Simulation summary

Within SevenNet-0 (machine-learned potential), B2NP in R3m is found to have an elastic constant C44 of 87.23 GPa, a Poisson's ratio (Hill average) of 0.358, a Vickers hardness (empirical estimate) of 11.75 GPa, a longitudinal speed of sound in a polycrystal of 10.56 km/s, a transverse speed of sound in a polycrystal of 4.959 km/s and an elastic Debye temperature of 806.9 K. A sheet of Sn3Ge5S4Se4 in Pm (1 layer) was studied in r²SCAN+rVV10, where its cleavage energy equals 0.51 J/m2. Within GGA-PBEsol, LaSbTe in P4/nmm, tetragonal is found to have a formation energy of -1.29 eV/atom. Within r²SCAN, the (0001) surface plane of Cd₃Sc in P6₃/mmc, hexagonal (12.0 Å thick film) is found to have a work function of 3.92 eV. Neutral Mo_Ta (site 1 of 2) in MoTaN₂ in P3m1, trigonal (32-atom supercell, referenced to the pure elements) was studied in r²SCAN, where its formation energy equals 0.88 eV. Mg₃SSe₂ in I4̄m2, tetragonal was studied in SevenNet-l3i5+D3(BJ) (machine-learned potential), where its formation energy equals -1.31 eV/atom. Within GGA-PBE, the (010) surface of ZrTiW2N2 in Amm2 (10.6 Å film) (remark: doubtful: the cells may differ in a second way, such as a distortion that only some of them made, so their differences needn't come from the stated change) is found to have a density of states within about 0.2 eV of the Fermi level of 0.635 states/eV per atom. Within LDA, the (110) surface plane of B2 FeCo (7.9 Å thick film) is found to have a net magnetic moment of 2.19 μB/atom. Within LDA, neutral V_Sc in Co₇Sc₄Ge₆ in Im3̄m, cubic (34-atom simulation cell) is found to have a mean outward shift of the defect site's first shell of neighbours of -0.072 Å and a largest shift of a host atom of 0.130 Å. Within GGA-PBEsol, a free-standing 2D crystal of BN in P6̄m2, hexagonal (4-layer stack) (remark: doubtful) is found to have an electron affinity of 1.70 eV. As measured, BN (cubic, F-43m) has an electron affinity of -0.3 eV. Within PBE+D3(BJ), a free-standing 2D crystal of TiZrTe₄ in P2/m, monoclinic (1 monolayer) is found to have a formation energy of -0.63 eV/atom. Within LDA, C_N in h-ScN in P6₃/mmc, hexagonal (1 of 16 replaced) is found to have a computed gap between filled and empty levels of 0.000 eV. ZnCdIn4O8 in F-43m was studied in GGA-PBE, where its density equals 6.584 g/cm³, its mean distance to the nearest neighbour equals 2.152 Å, its lattice constant a equals 9.173 Å, its mean distance from Cd to its 4 nearest neighbours equals 2.189 Å and its mean distance from Zn to its 4 nearest neighbours equals 2.093 Å. Within GGA-PBEsol, the (112̄0) surface plane of WHfN₂ in P6̄m2, hexagonal (7.3 Å thick film) is found to have a work function of 3.90 eV. The (100) surface plane of TiCs₂BrICl₄ in I4mm, tetragonal (11.1 Å thick film) was studied in GGA-PBE, where its electron affinity equals 4.73 eV. Within PET-MAD-S 1.6 (machine-learned potential), In₂Sc₃N₅ in Immm, orthorhombic is found to have a volume of 11.8 Å³/atom. Within GGA-PBEsol, the (112̄0) surface plane of Sn₂GeSeTe₂ in P3m1, trigonal (6.5 Å thick film) (remark: doubtful: it includes the strain energy of another functional's geometry) is found to have a surface energy of 0.47 J/m2. Within GGA-PBE, Bi_Te (site 1 of 4) in Sb₄SeSTe₄ in P1, triclinic (1 of 12 replaced) is found to have a substitution energy of 0.49 eV. Within GGA-PBE, the (100) surface plane of NiPtGe₂ in Pmn2₁, orthorhombic (3.7 Å thick film) is found to have a mean distance to the nearest neighbour of 2.492 Å, a distance between the film's outermost nuclei of 2.806 Å and a shortest distance between two atoms of 2.492 Å. AlYO₃ in Imma, orthorhombic was studied in SevenNet-l3i5 (machine-learned potential), where its formation energy equals -3.29 eV/atom. Experiment gives AlYO3 (perovskite, Pnma) a formation enthalpy of -1813.4 kJ/mol (298 K). The (112̄0) surface plane of SrCaF₄ in R3̄m, rhombohedral (4.0 Å thick film) was studied in RPBE+D3, where its ionization energy equals 6.97 eV. B3 ZnO was studied in HSE06@PBE, where its computed band gap equals 2.37 eV. Measurements on ZnO (F-43m) find a band gap of 3.27 eV (zinc blende). A free-standing 2D crystal of O1-NiO₂ in P3̄m1, trigonal (2-layer stack) was studied in HSEsol, where its ionization energy equals 9.60 eV. ZnMg₂S₃ in Immm, orthorhombic was studied in HSE06@PBE, where its computed widest gap near the Fermi level equals 2.383 eV and its computed gap between filled and empty levels equals 2.383 eV.